Simulation summary

Q: What does HSE give for Mg2In2O5 (space group P63/mmc, no. 194)?
A: The average electron effective mass is 0.29 m₀.

Task: estimate the r2SCAN+D3(BJ) result for bromoform (CHBr3) (space group P63, no. 173) (at a pressure of 4 GPa).
Answer: average electron effective mass 0.82 m₀

Q: What does GGA-PBEsol give for SnNb2O6 (space group C2/c, no. 15) (uniaxial strain ∥ [100]: -3.6%) (remark: doubtful)?
A: The average electron effective mass is 1.32 m₀.

Q: What does r2SCAN+D3(BJ) give for AgS2TaO7 (space group Cmcm) (+1.6% biaxial strain in the (100) plane) (remark: doubtful)?
A: The average electron effective mass is 2.21 m₀.

Q: What does r²SCAN give for Ba5N4 (space group Cmce, no. 64)?
A: The average electron effective mass is 0.68 m₀.

Task: estimate the r²SCAN result for Cs2Ag2ZrSe4 (space group P1, no. 1).
Answer: average electron effective mass 1.23 m₀

Q: What does r2SCAN+D3(BJ) give for C10H12As2 (space group P-1, no. 2) (remark: doubtful: two programs disagree under rVV10)?
A: The average electron effective mass is 3.29 m₀.

Task: estimate the MS-B86bl result for ZnTe (sheared by +3.6% between the [110] and [001] axes).
Answer: average electron effective mass 0.09 m₀
In experiments on unstrained ZnTe (F-43m), the electron mass is 0.12 m_e (average weighted mass).

Q: What does HISS give for C8H12 (space group C2/c, no. 15) (at a pressure of 4 GPa)?
A: The average electron effective mass is 0.99 m₀.

Q: What does r²SCAN give for Y3NbO7 (space group Cmcm, no. 63) (under biaxial strain of +0.8% in the (001) plane) (remark: doubtful)?
A: The average electron effective mass is 1.64 m₀.

Q: What does r²SCAN give for kyanite (Al2SiO5) (biaxially strained by +2% in the (001) plane, cell otherwise fixed) (remark: doubtful: a label or description may not fit the structure that was computed)?
A: The average electron effective mass is 0.41 m₀.

Q: What does GGA-PBEsol give for Na3BrI2 (space group Imm2) (on the lattice of Ag3BrI2)?
A: The average electron effective mass is 0.32 m₀.

Task: estimate the GGA-PBEsol result for NaInHfF6 (space group P312, no. 149) (biaxially strained by +3% in the (10-10) plane, cell otherwise fixed).
Answer: average electron effective mass 0.75 m₀

Q: What does HSE give for B5AlN4P2 (space group R3)?
A: The average electron effective mass is 0.68 m₀.

Task: estimate the MS0 result for C14H14N4O6 (space group P-1) (at 2 GPa).
Answer: average electron effective mass 3.54 m₀

Q: What does r²SCAN give for ordered Zn0.5Cd0.5Te (space group P-4m2, no. 115) (uniaxial strain ∥ [110]: -3%)?
A: The average electron effective mass is 0.10 m₀.

Task: estimate the r²SCAN result for PbNiC2O6 (space group R-3m) (at 2.5 GPa) (remark: doubtful).
Answer: average electron effective mass 1.76 m₀

Q: What does GGA-PBEsol give for K2MoOCl5 (space group I4mm) (remark: doubtful)?
A: The average electron effective mass is 1.61 m₀.

Q: What does HSE06+D3 give for CO2 (space group P42/mnm, no. 136)?
A: The average electron effective mass is 0.71 m₀.

Task: estimate the r2SCAN+D3(BJ) result for GaS (space group R-3m, no. 166) (at a pressure of 1 GPa).
Answer: average electron effective mass 0.48 m₀

Q: What does r²SCAN give for γ-TaNO (under biaxial strain of +0.8% in the (100) plane)?
A: The average electron effective mass is 1.22 m₀.

Task: estimate the BLYP+D3 result for C10H12O8 (space group P-1) (at 4.5 GPa).
Answer: average electron effective mass 3.97 m₀

Task: estimate the MS1 result for SrBr2 (space group R-3m, no. 166).
Answer: average electron effective mass 0.37 m₀

Q: What does MS2 give for GaAl5P5As (space group P3m1) (-2.4% biaxial strain in the (0001) plane)?
A: The average electron effective mass is 0.33 m₀.

Q: What does mBJ give for CH4N2O (space group Pnma, no. 62)?
A: The average electron effective mass is 5.60 m₀.

Task: estimate the rVV10 result for C10H8Br2I2N2Pd (space group P-1) (remark: doubtful).
Answer: average electron effective mass 2.80 m₀

Task: estimate the GGA-PBEsol result for IrSbS (space group P21/c, no. 14).
Answer: average electron effective mass 0.62 m₀

Task: estimate the GGA-PBEsol result for YBO2Se (space group Cmc21, no. 36) (uniaxial strain ∥ [010]: -1.2%).
Answer: average electron effective mass 1.17 m₀

Q: What does TM give for LiLa2AuO2S2 (space group P-4m2, no. 115)?
A: The average electron effective mass is 0.36 m₀.

Task: estimate the r²SCAN result for Sr2NaO2I (space group R-3m, no. 166).
Answer: average electron effective mass 0.56 m₀

Task: estimate the GGA-PBEsol result for tetragonal beta-Bi2O3 (under biaxial strain of -0.5% in the (001) plane).
Answer: average electron effective mass 0.28 m₀

Task: estimate the DFT-LDA result for Ga5P2As2Sb (space group C2, no. 5).
Answer: average electron effective mass 0.04 m₀